Hf2ZrNbSe8 (space group P-3m1, no. 164) by PBE+D3(BJ) → computed bandgap energy 0.00 eV
RbKO (space group P4/nmm, no. 129) by PBEsol → formation energy from the elements -0.94 eV per atom
LiScTe2 (space group R3m, no. 160) by SevenNet-0 (machine-learned potential) → VRH shear modulus G 6.27 GPa, modulus of elasticity (Hill average) 17.02 GPa, elastic constant C11 28.14 GPa, elastic constant C12 16.60 GPa, elastic constant C13 14.08 GPa, elastic constant C33 33.42 GPa
Au3CuSn4 (space group P2/m, no. 10), -2.4% equibiaxial strain in (010) by PBEsol → DOS near EF (about ±0.2 eV) 0.331 states/eV per atom